Simulation summary

* clean h-La2O3(0001) surface, C atom (bonded to H and 2 C; one of 3 alike) of intact adsorbed pyridine, 0.83 nm⁻² coverage: r2SCAN ΔSCF on r2SCAN+rVV10 geometries (remark: not checked against measurements) initial-state part of the C 1s shift (relative to C bonded to H and 2 C in gaseous pyridine, a mean over 3 such atoms) 0.81 eV
* α-cristobalite SiO2(101) with 4.9 Q³ silanols/nm², C atom (in CHCoO2; bonded to H, 2 O and Co) of the adsorbed product of the step O-Co(C5H5)* + HCOOH → O-Co(O2CH)* + CpH (earlier: CoCp2 binds at O-H and loses Cp as CpH), 0.61 nm⁻² coverage: r2SCAN ΔSCF on r2SCAN+rVV10 geometries (remark: not checked against measurements; the product may have lower forms) initial-state part of the C 1s shift (relative to C bonded to H and 2 O in gaseous HCOOH) 0.31 eV